Calculated properties

Calculations on In₂CS (I4̄2d) with TASK yield a calculated bandgap of 1.53 eV.
Calculations on ordered In₀.₆Ga₀.₄P₀.₄As₀.₆ (Imm2) (ε_biax = -3.6% in the (010) plane, all other strains zero) with hybrid DFT (HSE06) yield a calculated minimum direct band gap of 1.326 eV, a strain energy Es of 37.13 meV atom⁻¹ and a ⟨σ∥⟩ (tension positive) of -7.209 GPa.
With DFT-PBEsol, we obtain for Sr₂HFBr₂ (P4̄m2) a calculated bandgap of 3.93 eV.
With DFT (LDA), we obtain for Y₃Ni₂Ag₃ (P6̄2m) (biaxially strained by -1% in the (0001) plane) (remark: doubtful: the average over energy may be far from the value at the Fermi level itself, and can even change the other way) a near-Fermi-level density of states (DOS, window half-width ≈ 0.2 eV) of 0.707 states/eV per atom.
Calculations on Sr₂TeSe₂ (I4/mmm) with LAK yield a V/N of 32.3 A^3/atom.
Calculations on NbWMo (C2/m) with DFT-PBEsol (remark: doubtful: the average over energy may be far from the value at the Fermi level itself, and can even change the other way) yield a near-Fermi-level density of states (DOS, window half-width ≈ 0.2 eV) of 0.486 states/eV per atom.
With DFT (r2SCAN), we obtain for Zn₃SSe₂ (P3m1) a ΔEf of -0.88 eV per atom.
With hybrid DFT (HSE06), we obtain for Zn₆N (P3̄1m) (using the Cr₆N cell parameters) a near-Fermi-level density of states (DOS, window half-width ≈ 0.2 eV) of 0.305 states/eV per atom.
Calculations on Cs₂KMoBr₆ (Fm3̄m) with DD-r2SCANH yield a total magnetic moment per atom of 0.30 μB per atom.
Calculations on Ag₂ZnGeSe₂Te₂ (C2) with DFT-PBEsol yield a V/N of 26.8 A^3/atom.
With MACE-MPA-0 (machine-learned potential), we obtain for KNa₂YCl₆ (R3) a lowest zone-center optical phonon frequency (negative if imaginary) of 62.72 cm⁻¹.
With optB86b-vdW, we obtain for MnGaSn (I4/mmm) (spins alternating (001) planes) a total magnetic moment per atom of 0.00 μB per atom.
Calculations on AgCu2AsSe3S (Cm) with DFT-PBEsol yield a calculated bandgap of 0.00 eV.
With PET-OMat-S (machine-learned potential), we obtain for CoPtSi (P4/nmm) (-1.5% axial strain in the [001] direction) a strain energy Es of 2.173 meV atom⁻¹ and a uniaxial stress σ (positive in tension) of -3.713 GPa.
With r2SCAN+D4+SOC, we obtain for LiSb₃O₄Br₂ (Amm2) (biaxially strained by +2% in the (100) plane) (remark: doubtful: the result may have an error that comes from the set-up or the analysis) an electron effective mass of 0.64 mₑ.
With SOGGA, we obtain for Cu2SiSe4 (I-42m) a near-Fermi-level density of states (DOS, window half-width ≈ 0.2 eV) of 0.698 states/eV per atom.